Calculated properties

crystal & symmetry & method & result \\
\hline
SiSn & I$\bar{4}$m2 & RPBE & electronic DOS in a window of about ±0.2 eV centered on the Fermi energy 0.408 states/eV per atom; avg. Fermi velocity v$_F$ 12.40 10⁵ m/s \\
Pt2GeSi & Pmn21 & rSCAN & electronic DOS in a window of about ±0.2 eV centered on the Fermi energy 0.230 states/eV per atom \\